crystal  case  theory  remark  C_Q(¹⁷O) [MHz]
InGaZnO4 with an amorphous structure  O atom (bonded to 2 In, 1 Ga and 1 Zn at 1.85 to 2.43 Å), defect-free quenched configuration #6  HSE06 on r2SCAN geometries  such values missed their lab check; a learned potential made the glass  2.89